First-principles data

With r2SCAN, we obtain for a Hf atom (bonded to 6 O at 1.91 to 2.41 Å; 5.3 Å into the amorphous HfO2 from the electrode's outer plane) in a stack of amorphous layers of HfO<sub>2</sub> and SiO<sub>2</sub> between TiN(001) contacts with 1.7 × 10¹⁴ cm⁻² of additional oxygen (remark: one small model of the interface) a topological (Bader) charge of Hf in the ground state of 2.69 e.
Calculations on an Ir interstitial in baddeleyite-type HfO<sub>2</sub> (charge +3, atom: Hf with 7 O at 2.03 to 2.29 Å and 1 Ir at 2.60 Å, 2.6 Å from the defect) with r2SCAN yield a QTAIM atomic charge of Hf in the ground state of 2.57 e and a Hf Bader charge variation ΔQ with respect to the perfect lattice of -0.08 e.